Computed values

## CaAu2Al [P6_3/mmc]
PET-OMAD-S (machine-learned potential) results
C44: 36.41 GPa
Voigt-Reuss-Hill Poisson ratio ν_VRH: 0.303
longitudinal acoustic velocity (polycrystalline average): 3.463 km s⁻¹
transverse acoustic velocity vT in polycrystalline form: 1.840 km s⁻¹
θD from elastic constants: 225.3 K

## BiTiO3 [P6_3/mmc]
SevenNet-0 (machine-learned potential) results
C44: 55.99 GPa
Voigt-Reuss-Hill Poisson ratio ν_VRH: 0.409
longitudinal acoustic velocity (polycrystalline average): 5.034 km s⁻¹
transverse acoustic velocity vT in polycrystalline form: 1.974 km s⁻¹
θD from elastic constants: 276.1 K

## SrAu2Zn2 [P4/nmm], at the lattice parameters of SrAu2Al2
MACE-MPA-0 (machine-learned potential) results
C44: 19.15 GPa
Voigt-Reuss-Hill Poisson ratio ν_VRH: 0.399
longitudinal acoustic velocity (polycrystalline average): 2.873 km s⁻¹
transverse acoustic velocity vT in polycrystalline form: 1.176 km s⁻¹
θD from elastic constants: 141.9 K

## LiNbRuPb [F-43m]
PBEsol results
C44: 69.38 GPa
Voigt-Reuss-Hill Poisson ratio ν_VRH: 0.337
longitudinal acoustic velocity (polycrystalline average): 4.671 km s⁻¹
transverse acoustic velocity vT in polycrystalline form: 2.316 km s⁻¹
θD from elastic constants: 307.1 K